{"compound": "clean Sc2O3(111) slab with the bixbyite structure", "system": "top Sc atom (originally bonded to 5 O) carrying 1 CH3COO (the surface has 1 H on its O atoms), periodic surface cell, 1.67 nm² in area", "method": "r2SCAN+rVV10", "remark": "a state may be metastable", "Bader charge on Sc [e]": 2.12, "sum of the Bader charges of the ligands [e]": -0.80, "outward atomic displacement of Sc [Å]": 0.14, "minimum Sc-surface bond length [Å]": 2.02, "remaining back-bond count of the Sc atom to the surface": 5}
{"compound": "CdTe", "system": "sodium–vacancy complex (Na_Cd–V_Cd), charge -1, atom: Na with 6 Te at 3.08 to 3.84 Å and 2 Cd at 3.42 Å, part of the defect", "method": "DFT-r2SCAN", "QTAIM atomic charge of Na in the ground state [e]": 0.85}
{"compound": "vitreous GeSe2", "system": "reaction Ge-Se + HBr → Ge-Br + H-Se of one molecule with one Ge-Se bond, at one 2.51 Å bond picked as typical, with the attacked Ge bonded to 3 Se and 1 Ge, and the leaving Se to 3 Ge at angles of 105° and 111° to the bond", "method": "r2SCAN+rVV10", "remark": "a learned potential made the glass; the highest of 2 saddles; a higher saddle may lie on the way", "ZPE of the transition state minus that of the free gas and the empty glass [eV]": -0.03}
{"compound": "Sc–O scission reaction between H3PO4 and a water-solvated scandium silicate cluster (Sc(OH)2(H2O)-OSi(OH)3)", "system": "with 3 extra explicit water molecules and 1 M etchant, route where the new group first attaches to the metal", "method": "ωB97M-V/SMD//B3LYP-D4", "remark": "this method missed its lab check; the metal has fewer neighbors than in many solids, so may react far more easily than its film; the metal may hold too few waters; ωB97M-V's barriers on metals are below measured ones; forms with a further bridge, which can be much lower, were left out", "ΔG‡(25 °C, largest rise from reactants or any earlier minimum) [kJ/mol]": 52.5, "log10 of the pseudo-first-order Eyring rate constant per bond in s⁻¹ at 25 °C and 1 mol/L etchant": 3.6}
{"compound": "amorphous indium gallium zinc oxide with an atomic ratio of In:Ga:Zn = 10:1:1", "system": "O atom (neighbours In at 2.07 Å (which has 5 O), In at 2.19 Å (5 O), In at 2.29 Å (5 O), In at 2.43 Å (6 O); 3.05 Å from the defect) at an O vacancy with one H 3.1 Å away (charge -1; as H on metal; the missing O was bonded to 4 In; the metals nearest to the vacant site are In at 1.7 Å, In at 1.9 Å, In at 2.2 Å, In at 3.1 Å and In at 3.7 Å)", "method": "r2SCAN ΔSCF", "remark": "not checked against measurements; a learned potential made the glass; it may ionize in a larger cell; metals trap two of the electrons, and in HSE06 such forms are almost never as stable as charge +1; without the cell's charged background, about 0.2 eV higher per unit of positive charge", "O 1s XPS binding energy shift vs. the mean over O atoms in the defect-free film [eV]": 0.13}
{"compound": "NH2/NH-terminated β-Si3N4(0001) (6.0 NH2 nm⁻², 6.0 NH nm⁻²)", "system": "band of the bend of NH bonded to two Si (the lower in wavenumber of 2 such; one mode per cell) at the reacting site before the step N-H* + SiMe3Cl → N-SiMe2Cl* + CH4, computational cell 1.5 nm² in area", "method": "DFT-PBEsol", "remark": "not checked against measurements; less sure, as it couples to atoms that were held; rough, from few k-points", "total in-plane IR intensity per cell (both components added) [km/mol]": 11}
{"compound": "gaseous BMe2(tBu)", "system": "name: (tert-butyl)dimethylborane", "method": "PBE0-D3(BJ)//ωB97X-D3(BJ)", "vertical ionization energy [eV]": 9.45, "adiabatic ionization energy [eV]": 8.50}
{"compound": "Si28B6P4O75 model of BPSG with three B and two P for every 14 Si", "system": "reaction P-O + CH3OH → P-OCH3 + H-O of one molecule with one P-O bond, one typical scissile bond of 1.57 Å, first coordination shell of the attacked P: 4 O, of the leaving O: 1 P and 1 Si subtending 123°", "method": "r2SCAN+rVV10", "remark": "the glass is a bond-switching model", "calculated band gap at Γ of the host cell before the molecule is added [eV]": 5.78, "calculated band gap Eg of the simulation cell (Γ point, pre-reactive complex) [eV]": 4.43, "calculated Γ-point band gap of the cell at the transition state [eV]": 5.32, "calculated supercell band gap at Γ in the product state [eV]": 5.73}